Simulation summary

gas-phase dissociative electron attachment e⁻ + FeCp2 → FeCp⁻ + Cp by CCSD(T)//ωB97X-D3(BJ) (remark: not checked against measurements; some of this molecule's thresholds have a large triples correction) -> thermodynamic threshold (T = 0 K) 4.19 eV
gas-phase dissociative electron attachment e⁻ + VO(OEt)3 → VO(OEt)2 + OEt⁻ by r2SCAN-D4//ωB97X-D3(BJ) (remark: not checked against measurements) -> thermodynamic threshold (T = 0 K) 2.27 eV
gas-phase dissociative ionization e⁻ + IrCp(NCMe) → IrCp + MeCN⁺ + 2 e⁻, NCMe: acetonitrile by PBE0-D3(BJ)//ωB97X-D3(BJ) (remark: not checked against measurements) -> thermodynamic threshold (T = 0 K) 14.93 eV
dissociative ionization of gaseous Co(CF3)(CO)4 to Co(CO)4⁺ + CF3 + 2e⁻ by electron impact by B2GP-PLYP-D3(BJ)//ωB97X-D3(BJ) (remark: not checked against measurements; a ground state's spin is unsure) -> thermodynamic threshold (T = 0 K) 10.64 eV
the gas-phase dissociative electron attachment e⁻ + Sc(iPr)Cl2 → Sc(iPr)Cl + Cl⁻ by CCSD(T)//ωB97X-D3(BJ) (remark: not checked against measurements) -> thermodynamic threshold (T = 0 K) 1.91 eV
gas-phase dissociative electron attachment e⁻ + BF3(PMe3) → BF3⁻ + PMe3 by CCSD(T)//ωB97X-D3(BJ) (remark: not checked against measurements) -> thermodynamic threshold (T = 0 K) 1.26 eV
gas-phase dissociative ionization e⁻ + Nb(SiMe3)Cl4 → NbCl4⁺ + SiMe3 + 2 e⁻ by ωB97M-V//ωB97X-D3(BJ) (remark: not checked against measurements) -> thermodynamic threshold (T = 0 K) 9.54 eV
gas-phase ion-pair formation e⁻ + SePh2 → SePh⁻ + Ph⁺ + e⁻ by PBE0-D3(BJ)//ωB97X-D3(BJ) (remark: not checked against measurements) -> thermodynamic threshold (T = 0 K) 9.09 eV
gas-phase ion-pair formation e⁻ + Cr(CO)5(CNMe) → Cr(CO)4(CNMe)⁻ + CO⁺ + e⁻, CNMe: methyl isocyanide by B2GP-PLYP-D3(BJ)//ωB97X-D3(BJ) (remark: not checked against measurements; spin-contaminated) -> thermodynamic threshold (T = 0 K) 15.05 eV
gas-phase dissociative electron attachment e⁻ + Co(CO)2(NO)(SMe2) → Co(CO)2(NO)⁻ + Me2S by PBE0-D3(BJ)//ωB97X-D3(BJ) (remark: not checked against measurements) -> thermodynamic threshold (T = 0 K) -0.60 eV
gas-phase ion-pair formation e⁻ + IrCp(CO)(thf) → IrCp(thf)⁻ (as loosely held pieces) + CO⁺ + e⁻, thf: tetrahydrofuran by ωB97M-V//ωB97X-D3(BJ) (remark: not checked against measurements; a ground state's spin is unsure) -> thermodynamic threshold (T = 0 K) 16.70 eV
gas-phase ion-pair formation e⁻ + Zr(NMe2)3(O2CH) → Zr(NMe2)2(O2CH)⁺ + NMe2⁻ + e⁻ by ωB97M-V//ωB97X-D3(BJ) (remark: not checked against measurements) -> thermodynamic threshold (T = 0 K) 8.50 eV